Simulation summary

Compound  Symmetry  Theory  Result
Ca$_{2}$PtH$_{4}$  Pmmn, no. 59  DFT (r2SCAN)  electron density-of-states effective mass 1.2 m0; N$_{C}$ (300 K) 3.3e+19 cm^-3; energy separation to the next conduction band 0.22 eV; effective mass of holes 1.4 m0; m$_{h}$* (DOS) 3.7 m0; effective density of states in the valence band at 300 K 1.8e+20 cm^-3
CsBa$_{2}$Al$_{2}$F$_{11}$  I4/mmm, no. 139  DFT (r2SCAN)  electron density-of-states effective mass 0.60 m0; N$_{C}$ (300 K) 1.2e+19 cm^-3; energy separation to the next conduction band 0.71 eV; effective mass of holes 4.5 m0; m$_{h}$* (DOS) 13 m0; effective density of states in the valence band at 300 K 1.2e+21 cm^-3
RbHg$_{2}$VBr$_{8}$  P-1, no. 2  r²SCAN+rVV10  electron density-of-states effective mass 14 m0; N$_{C}$ (300 K) 1.3e+21 cm^-3; energy difference from the first conduction band to the next with the same spin 0.77 eV; effective mass of holes 6.1 m0; m$_{h}$* (DOS) 4.3 m0; effective density of states in the valence band at 300 K 2.2e+20 cm^-3
Cs$_{2}$Mg$_{2}$Te$_{2}$Se  C2/m, no. 12  r²SCAN+rVV10  electron density-of-states effective mass 0.27 m0; N$_{C}$ (300 K) 3.4e+18 cm^-3; energy separation to the next conduction band 0.57 eV; effective mass of holes 2.3 m0; m$_{h}$* (DOS) 4.3 m0; effective density of states in the valence band at 300 K 2.2e+20 cm^-3